DFT results

diffusion of subsurface H toward the Ru(10-10) surface (the most weakly bound atom of an adsorbed layer of 10.1 H atoms/nm² (7 per cell), with the others left on the surface, from its most stable site 2.15 to 4.3 Å deep to that up to 2.15 Å deep, no tunneling) was studied in r²SCAN+rVV10 + harmonic transition-state theory on rescaled rev-vdW-DF2 geometries and vibrations (remark: not checked against measurements; the saddle leads to a state with another adatom moved), where its base-10 logarithm of the rate constant in s⁻¹ at 200 °C equals 4.1, its base-10 logarithm of the rate constant in s⁻¹ at 300 °C equals 5.7 and its base-10 logarithm of the rate constant in s⁻¹ at 400 °C equals 6.8.